Calculated properties

1. wurtzite GaN in P63mc, Li on Ga's site next to interstitial H, charge +1, spin 1, about Cs symmetry, nucleus: Ga with 4 N at 1.91 to 1.96 Å, 3.84 Å from the atom with the most spin, mean of 2 alike: DD-PBE0 on HSE06 geometries C<sub>Q</sub>(⁶⁹Ga) -13.3 MHz, Voronoi atomic spin population ρ 0.000 electrons
2. monoclinic Ga<sub>2</sub>O<sub>3</sub>, Li at the Ga position adjacent to Li at the Ga position, charge -1, spin 1/2, on the Ga site with 4 O at a mean 1.84 Å and the Ga site with 4 O at a mean 1.84 Å, about C2 symmetry, nucleus: Ga with 6 O at 1.92 to 2.11 Å, 4.46 Å from the atom with the most spin, mean of 2 alike: PBEsol on HSE06 geometries C<sub>Q</sub>(⁶⁹Ga) 12.9 MHz, Voronoi atomic spin population ρ 0.000 electrons